Calculated properties

At the r2SCAN+rVV10 level, polar orthorhombic (Pca21) Hf$_{0.5}$Zr$_{0.5}$O$_{2}$ with Sc on 6.25% of the cation sites and compensating vacancies on 1.56% of the O sites ((111) film, ε$_{xx}$ = ε$_{yy}$ = -3%, single SQS cell (Hf$_{15}$Zr$_{15}$Sc$_{2}$O$_{63}$)) shows an effective coordination number of oxygen of 3.4 and a mean O bond length of 2.113 angstrom.
According to r2SCAN+rVV10, polar orthorhombic (Pca21) Hf0.5Zr0.5O2 with Ce on 6.25% of the cation sites (clamped to the polar phase's (111) plane at +1% biaxial strain, in its own lowest orientation, one quasi-random Hf15Zr15Ce2O64 cell) has an effective coordination number of oxygen of 3.4 and a mean O bond length of 2.152 angstrom.
At the r2SCAN+rVV10 level, orthorhombic antipolar Hf$_{0.5}$Zr$_{0.5}$O$_{2}$ (space group No. 61, Pbca) containing lanthanum on 6.25% of its cation sites and charge-balancing oxygen vacancies on 1.56% of its O sites (coherent with the (111) plane of the polar phase at +3% biaxial strain, in its own most stable orientation, one SQS supercell (Hf$_{15}$Zr$_{15}$La$_{2}$O$_{63}$)) shows an effective coordination number of oxygen of 3.3 and a mean O bond length of 2.157 angstrom.